| Formula | Space group | Method | Remark | Formation energy from the elements [eV atom⁻¹] |
|---|---|---|---|---|
| monoclinic Sr2YBiO2Te3 | Cm | DFT-r2SCAN | - | -2.02 |
| trigonal Hg2SnS2Te | P3m1 | DFT-HSE06 | doubtful: it includes the strain energy of another functional's geometry | -0.09 |
| monoclinic W4CuAgGa2 | Pm | DFT-r2SCAN | - | 0.20 |
| tetragonal Pb2MgS3 | I4/mmm | DFT-HSE06 | doubtful: it includes the strain energy of another functional's geometry | -0.84 |